compound & space group & system & functional & result \\
\hline
cuprous oxide & No. 224 & +0.8% biaxial strain in the (001) plane & PBEsol & lowest optical phonon at the zone centre (negative if imaginary) 60.68 cm⁻¹ \\
GaBS$_2$ & No. 187 & - & GLLB-SC & calculated band gap 2.33 eV \\
In5GaAl2N6Sb2 & Pm & - & r2SCAN & density of states within about 0.4 eV of the Fermi level 0.133 states/eV per atom \\
ordered W$_{0.25}$Mo$_{0.75}$S$_2$ & No. 25 & at 4.5 GPa & PBE+D3(BJ) & lattice constant a 3.113 Å; lattice constant b 11.60 Å; lattice constant c 5.392 Å; density 6.213 g/cm³; mean distance to the nearest neighbour 2.386 Å; shortest distance from S to its first shell of neighbours 2.384 Å \\